Compound  Space group  Functional  Volume [Å³ per atom]
NaCo2Ga3  Cmcm  r2SCAN meta-GGA  17